Simulation summary

Within PBEsol, a (100)-oriented monoclinic InSc5N6 surface [C2/m, no. 12] (9.5 Å thin film) is found to have a theoretical electronic band gap of 0.54 eV.

tetragonal Te5Se3 [I4/mmm, no. 139] was studied in PBEsol, where its density equals 6.582 g/cm^3, its average nearest-neighbor distance equals 2.961 angstrom, its unit-cell parameter a equals 8.453 angstrom, its lattice constant c equals 6.178 angstrom, its mean nearest-neighbour (NN) distance of tellurium for a coordination number of 6 equals 3.030 angstrom and its mean nearest-neighbour (NN) distance of selenium for a coordination number of 6 equals 3.010 angstrom.

The (110) surface of AlTaO4 [C2/m] (10.9 Å film) was studied in HSE06@PBE, where its conduction band minimum below the vacuum level equals 2.56 eV.

Within PBE, a neutral Si vacancy (10-fold site) in RuPdSi4 [R-3m] (24-atom cell, from the pure elements) is found to have a formation energy of 1.28 eV.